Calculated properties

transition-state theory on optB88-vdW//r2SCAN+rVV10 predicts that the reaction CHO2* + H* → HCOOH at a full inhibitor layer of HCOOH (bound by HCOOH + OH* → CHO2* + H2O; 4.5 per nm²) on amorphous Al2O3 with 7.2 OH per nm² (1.11 nm² cell) (remark: r2SCAN+rVV10 missed its lab check on layers' densities and losses; one patch of a glass that a learned potential made; other bonds change too; the slab has a lower form) has a Arrhenius activation energy of the forward reaction (250 °C) of 0.94 eV, a log10 of the rate constant of the forward reaction in s⁻¹ (250 °C) of 4.4, a log10 of the reverse rate constant in s⁻¹ (250 °C) of 12.3, a Arrhenius activation energy of desorption of the gaseous product (250 °C) of 0.42 eV and a log10 of the rate constant of desorption of the gaseous product in s⁻¹ (250 °C) of 12.5.
transition-state theory on rev-vdW-DF2//r2SCAN+rVV10 predicts that the reaction CH3O3S* → CH3O2S* + O* at a full inhibitor layer of methanesulfonic acid (bound by MeSO3H → CH3SO3* + ½ H2; 6.1 per nm²) on clean (110) surface of tungsten (1.48 nm² periodic slab model) (remark: r2SCAN+rVV10 missed its lab check on layers' densities and losses) has a Arrhenius activation energy of the forward reaction (250 °C) of 1.14 eV and a log10 of the rate constant of the forward reaction in s⁻¹ (250 °C) of 2.7.
transition-state theory on optB88-vdW//r2SCAN+rVV10 gives the reaction C5H7O2* + H* → Hacac at a full inhibitor layer of acetylacetone (enol) (bound by Hacac + OH* → C5H7O2* + H2O; 3.1 per nm²) on amorphous Ta2O5 with 4.7 OH/nm² (1.27 nm² periodic slab model) (remark: r2SCAN+rVV10 missed its lab check on layers' densities and losses; a higher saddle may lie on the way; one patch of a glass that a learned potential made; other bonds change too; the slab has a lower form) a Arrhenius activation energy of the forward reaction (250 °C) of 1.12 eV and a log10 of the rate constant of the forward reaction in s⁻¹ (250 °C) of 2.6.
transition-state theory on rev-vdW-DF2//r2SCAN+rVV10 predicts that the reaction C3H7ClSi* → C3H7* + ClSi* at a full inhibitor layer of trichloro(propyl)silane (bound by Si(nPr)Cl3 → SiC3H7Cl* + 2 Cl*; 1.3 per nm²) on bare Ru(0001) (1.57 nm² cell) (remark: r2SCAN+rVV10 missed its lab check on layers' densities and losses; a higher saddle may lie on the way; an unconfirmed saddle; with estimated vibrations) has a Arrhenius activation energy of the forward reaction (250 °C) of 0.73 eV, a log10 of the rate constant of the forward reaction in s⁻¹ (250 °C) of 6.4 and a log10 of the forward rate per site in s⁻¹, ignoring the reverse reaction (250 °C) of 6.4.